DFT results

[DFT-LDA] AsMoP (P1, triclinic) (remark: doubtful: it includes the strain energy of another functional's geometry): mixing energy relative to MoP2 and MoAs2 in the Cmc21 structure = 22.06 meV/atom